DFT (r2SCAN) predicts that monoclinic ordered Sn0.5Ge0.5I2 (P2/m, monoclinic) has a ΔEf of -0.4 eV atom⁻¹.
DFT (r2SCAN) gives cubic dysprosium nickel silicide Dy6Ni17Si6 (Fm-3m, cubic) a ΔEf of -0.6 eV atom⁻¹.
DFT (r2SCAN) predicts that monoclinic bismuth tungsten oxide BiW2O7 (P2/c, monoclinic) has a ΔEf of -2.1 eV atom⁻¹.
r2SCAN+U gives Fe4As2O9 (P321) a ΔEf of -1.6 eV atom⁻¹.